{"compound": "GaRuO4", "space_group": "P2_1/c, No. 14", "method": "HSE06 hybrid DFT", "calculated energy gap [eV]": 1.70}
{"compound": "RbNa5Ba3O6", "space_group": "P2_1/m, No. 11", "method": "PBE0", "calculated energy gap [eV]": 2.93}
{"compound": "Na2Sn3O7", "space_group": "P-1, No. 2", "method": "HSE06 hybrid DFT", "calculated energy gap [eV]": 3.90}
{"compound": "Al2SeS", "space_group": "R3m", "method": "HSE06 hybrid DFT", "calculated energy gap [eV]": 2.23}
{"compound": "Rb5Ti4O6F9", "space_group": "Cm, No. 8", "method": "HSE06 hybrid DFT", "calculated energy gap [eV]": 4.00}
{"compound": "Sc2TeO6", "space_group": "P321", "method": "G0W0 with spin-orbit coupling", "calculated energy gap [eV]": 5.74}
{"compound": "Hf2Zr3TaC3N3", "space_group": "P2/m", "method": "GGA-PBEsol", "calculated energy gap [eV]": 0.00}
{"compound": "Al2Mo3O12 (aluminum molybdate)", "space_group": "Pbcn, No. 60", "method": "HSE06 hybrid DFT", "calculated energy gap [eV]": 5.27}
{"compound": "AcCu7In6O14", "space_group": "R-3, No. 148", "method": "HSE06 hybrid DFT", "calculated energy gap [eV]": 1.89}
{"compound": "Ga8Al7BiAs16", "space_group": "I-42m, No. 121", "method": "HSE06 hybrid DFT", "calculated energy gap [eV]": 0.64}
{"compound": "MgZn5Ti12O30", "space_group": "Pm, No. 6", "method": "HSE06 hybrid DFT", "calculated energy gap [eV]": 4.32}
{"compound": "Mg2SiO4", "space_group": "Fd-3m", "expt.": "Mg2SiO4 (forsterite, Pnma): band gap = 7.8 eV", "method": "HSEsol", "calculated energy gap [eV]": 7.10}
{"compound": "La2Au2Ti3O10", "space_group": "Cmce, No. 64", "method": "HSE06 hybrid DFT", "calculated energy gap [eV]": 1.28}
{"compound": "CuV2O6 (copper metavanadate)", "space_group": "Cmce, No. 64", "method": "r²SCAN+rVV10", "calculated energy gap [eV]": 1.00}
{"compound": "Mg9PtSi10P20", "space_group": "I-4, No. 82", "method": "HSE06 hybrid DFT", "calculated energy gap [eV]": 1.31}
{"compound": "PbCu16Be7Ge7SiTe32", "space_group": "P1", "method": "HSEsol", "calculated energy gap [eV]": 0.78}
{"compound": "Li3Nb2WO6", "space_group": "P-1, No. 2", "method": "r2SCAN meta-GGA", "calculated energy gap [eV]": 1.15}
{"compound": "ReTeSeCl4", "space_group": "I-4, No. 82", "method": "HSE06+D3", "calculated energy gap [eV]": 3.25}
{"compound": "K2TiS3", "space_group": "Cmcm, No. 63", "method": "HSE06 hybrid DFT", "calculated energy gap [eV]": 2.05}
{"compound": "Y5NbWO12", "space_group": "C2, No. 5", "method": "G0W0 with spin-orbit coupling", "calculated energy gap [eV]": 2.86}
{"compound": "Ag7Ga8MoTe4S12", "space_group": "P1, No. 1", "method": "r²SCANh", "calculated energy gap [eV]": 0.73}
{"compound": "CaO (calcium oxide)", "space_group": "P6_3/mmc, No. 194", "expt.": "CaO (NaCl type, Fm-3m): band gap = 7.0 eV (approximate value)", "method": "GW (G₀W₀@r²SCAN)", "calculated energy gap [eV]": 6.10}
{"compound": "ZnMnTeO6", "space_group": "P4_2nm, No. 102", "method": "r²SCAN+U", "calculated energy gap [eV]": 0.91}
{"compound": "SrLaZnTaO6", "space_group": "P21", "method": "HSEsol", "calculated energy gap [eV]": 5.63}
{"compound": "InVTe2O8", "space_group": "P21/c", "method": "HSE06 hybrid DFT", "calculated energy gap [eV]": 4.08}
{"compound": "half-Heusler ScRhTe", "method": "HSE06 hybrid DFT", "calculated energy gap [eV]": 1.07}
{"compound": "InZr2N2", "space_group": "P4/nmm, No. 129", "method": "r2SCAN meta-GGA", "calculated energy gap [eV]": 0.00}
{"compound": "Na2Ni3Ge5", "space_group": "Ibam, No. 72", "method": "r²SCAN+rVV10", "calculated energy gap [eV]": 0.00}
{"compound": "RhCuAl2", "space_group": "Fm-3m, No. 225", "method": "r²SCAN+rVV10", "calculated energy gap [eV]": 0.00}
{"compound": "AgCuGaBS4", "space_group": "P2221", "method": "HSE06 hybrid DFT", "calculated energy gap [eV]": 2.83}
{"compound": "Ba2GaTaO6", "space_group": "P-3m1", "method": "HSE06 hybrid DFT", "calculated energy gap [eV]": 5.28}
{"compound": "HfTiO4 (hafnium titanate)", "space_group": "Pca2_1, No. 29", "expt.": "HfTiO4 (orthorhombic, Pbcn): optical gap = 3.42 eV (film, annealed, indirect allowed transition, XPS Hf:Ti 0.38:0.62, optical absorption)", "method": "r2SCAN meta-GGA", "calculated energy gap [eV]": 3.41}